DFT results

crystal & symmetry & system & theory & remark & result & measured \\
\hline
TiTa2NbC4 & P2/m, No. 10 & neutral niobium-site vacancy (V_Nb), cell size N_atoms = 32 & PBEsol & - & electronic density of states near the Fermi level (within about 0.4 eV) 0.274 states/eV per atom & - \\
ordered InSb0.75As0.25 & P-43m, No. 215 & - & PET-OMat-S (machine-learned potential) & - & Hill-averaged shear modulus G_H 18.73 GPa; Hill Young's modulus E_H 48.09 GPa; mixing energy relative to InSb and InAs in the F-43m structure 10.79 meV per atom; Poisson's ratio (Voigt–Reuss–Hill average) 0.283; empirical Vickers hardness estimate 2.829 GPa; polycrystalline P-wave velocity 3.397 km/s & - \\
body-centered tetragonal zinc oxide & - & (100) surface plane, 8.3 Å thin film & r2SCAN & - & surface energy γ 0.76 J m⁻² & - \\
Al6SbAs4P & Cm, No. 8 & - & GFN1-xTB (tight binding) & - & V/N 22.1 A^3/atom & - \\
HfZr2N3 & Immm & (010) surface, 6.8 Å film & r2SCAN & - & average nearest-neighbor distance 2.212 angstrom; slab thickness between the outermost nuclei 4.767 angstrom; shortest interatomic distance 2.131 angstrom & - \\
BiSbTe3 & R3m, No. 160 & germanium-for-antimony substitution (Ge_Sb), 1 out of 7 & MACE-MPA-0+D3(BJ) (machine-learned potential) & - & substitutional energy 0.08 eV & - \\
In2GaP3 & P3m1, No. 156 & (11-20) surface plane, 6.1 Å thin film & PBEsol & - & calculated E_gap 0.52 eV & - \\
PbCdTe2 & R-3m, No. 166 & - & PBE & - & electronic density of states near the Fermi level (within about 0.4 eV) 0.157 states/eV per atom & - \\
TiNbCo4 & F-43m & neutral Co vacancy, 24-atom cell, from the pure elements & PBEsol & doubtful: it includes the strain energy of another functional's geometry & formation enthalpy 2.05 eV & - \\
tolbachite (CuCl2) & C2/m & - & r²SCAN+D3(BJ) & - & ΔH_f -0.76 eV per atom & formation enthalpy -0.7445 eV/atom (monoclinic, 298 K) \\
ordered Sc0.5In0.5N & P-1, No. 2 & - & r2SCAN & - & a 3.248 angstrom; b-axis lattice constant 5.619 angstrom; cell length c 8.568 angstrom & - \\
Hf2TiC3 & Immm & (001) surface, 14.3 Å film & PBEsol & - & workfunction 3.51 eV & - \\